Calculated properties

1. In6Ga2Bi (space group C2/m), (100) surface plane, slab thickness = 9.6 Å: HSE06 calculated energy gap 0.00 eV
2. CaMnF6 (space group Fm-3m): PBEsol calculated energy gap 2.40 eV